According to r2SCAN meta-GGA, orthorhombic ordered PbS0.25Se0.5Te0.25 [No. 25] has a CBM effective mass of 0.19 m₀.
At the DFT (PBEsol) level, rhombohedral Ir-Co compound Ir4Co [No. 166] shows a lowest zone-center optical phonon frequency (negative if imaginary) of 72.87 cm-1.
According to DFT (PBEsol), KAlSbH [R3m] (remark: without LO-TO splitting) has a highest phonon wavenumber at q = 0 (without LO–TO splitting) of 1547 cm-1.
At the OFR2 level, tetragonal Pb2CaAsBr2Cl [No. 123] shows a volume of 31 Å3/atom.
According to OFR2, Heusler MgNi2Sb has an E_form of -0.2 eV atom⁻¹.
At the PBEsol+DMFT level, monoclinic BaNbP2O8 [No. 12] shows a max. long-lived d moment (PM state) of 0.938 Bohr magnetons and a maximum short-time (τ = 0) d-shell moment of 1.490 Bohr magnetons.
According to PET-OMat-S (machine-learned potential), trigonal Co-Cu-In compound CoCu2In2 [No. 156] (at 8 GPa) has a lowest zone-center optical phonon frequency (negative if imaginary) of 115.5 cm-1.
At the HSE06 hybrid DFT level, orthorhombic sodium dihydrogen phosphide [No. 44] shows a volume of 16 Å3/atom.
According to AM05, trigonal strontium lead selenide (SrPb2Se3) [No. 164] has a CBM effective mass of 0.19 m₀.
According to MACE-MPA-0 (machine-learned potential), FeCoNi2 [P4/mmm] has a volume of 11 Å3/atom.
According to rVV10, rhombohedral molybdenum vanadium sulfide (MoV2S6) [No. 148] has an a-axis lattice constant of 5.604 Å, a c-axis lattice parameter of 17.71 Å, a calculated density of 4.036 g/cm^3 and an average distance from each atom to its closest neighbor of 2.383 Å.
At the BEEF-vdW level, monoclinic Cd6SeS3Te2 [No. 5] shows a volume of 31 Å3/atom.
According to HISS, monoclinic potassium lead sulfide (K2Pb2S3) [No. 12] has a volume of 33 Å3/atom.
According to r2SCAN meta-GGA, monoclinic In3Ga3Sb5P [No. 8] has an E_form of -0.2 eV atom⁻¹.
At the HSE06 hybrid DFT level, trigonal ytterbium manganese antimonide (YbMn2Sb2) [No. 164] shows an E_form of -0.7 eV atom⁻¹.
According to DFT-LDA, monoclinic iodine monobromide [No. 14] has an E_form of -0.7 eV atom⁻¹. As measured, IBr (Cmc21) has a formation enthalpy of -2.5 kcal/mol (from solid iodine and liquid bromine, calorimetry).
At the HSE06 hybrid DFT level, orthorhombic Ag-In-Sn compound Ag2InSn3 [No. 42] (remark: doubtful: differences from other cells or methods may come from unequal k-meshes, smearings or other settings) shows a highest Γ-point phonon frequency of the simulation cell of 161.1 cm-1.
According to DD-RSH-CAM+SOC, rhombohedral ordered Mg0.4Cd0.4Hg0.2Te [No. 160] (at 4.5 GPa) has a theoretical smallest direct gap of 1.642 eV.
According to PET-OMat-S (machine-learned potential), trigonal titanium chromium nitride (Ti2CrN) [No. 164] has a volume of 13 Å3/atom.
At the SevenNet-0 (machine-learned potential) level, cubic Pd-In compound Pd3In [No. 221] (remark: without LO-TO splitting) shows a highest phonon wavenumber at q = 0 (without LO–TO splitting) of 167 cm-1.
At the r2SCAN meta-GGA level, monoclinic beryllium cadmium telluride (BeCd3Te4) [No. 8] shows a volume of 32 Å3/atom.
At the r2SCAN+D3(BJ)-ATM level, orthorhombic YTiNO2 [No. 24] shows a volume of 11 Å3/atom.
At the DFT (PBEsol) level, tetragonal ordered Zn0.2Hg0.8Se0.4Te0.6 [No. 119] (on the lattice of CdHg4Se2Te3) shows a lowest zone-center optical phonon frequency (negative if imaginary) of 20.18 cm-1.
According to vdW-DF-cx, cubic Li-Zr-Ir-Pb compound LiZrIrPb [No. 216] has an orientationally averaged effective hole mass (harmonic average) of 0.623 m₀.
At the vdW-DF level, rhombohedral ordered Mg0.5Cd0.5CN2 [No. 166] (1 + 1 superlattice) shows a bulk modulus of 87 GPa.
At the SevenNet-l3i5 (machine-learned potential) level, NbZn2 [Immm] (on the lattice of NbPd2) (remark: without LO-TO splitting) shows a highest phonon wavenumber at q = 0 (without LO–TO splitting) of 196 cm-1.
According to DFT-LDA, C49 zirconium disilicide (-3% biaxial strain in the (001) plane) has a density of states within about 0.2 eV of the Fermi energy of 0.208 states/eV per atom, a total energy per atom referenced to zero strain of 25.46 meV/atom and a mean biaxial stress (tension positive) of -8.842 GPa.
At the r2SCAN meta-GGA level, tetragonal K-Sr-Mg-Bi compound K2SrMgBi2 [No. 115] shows a lowest zone-center optical phonon frequency (negative if imaginary) of 46.12 cm-1.
At the DFT (PBEsol) level, tetragonal Ta-Ru-Al compound TaRu5Al4 [No. 123] shows an E_form of -0.6 eV atom⁻¹.
At the revTPSS level, cubic Cu-Ag-Zn compound CuAgZn2 [No. 225] shows a volume of 14 Å3/atom.
According to HSEsol, monoclinic ruthenium zinc silicide (Ru3Zn2Si) [No. 10] has a density of states within about 0.4 eV of the Fermi energy of 0.675 states/eV per atom.
According to GAM, MoTaNbAl9 [Fmm2] has an E_form of -0.4 eV atom⁻¹.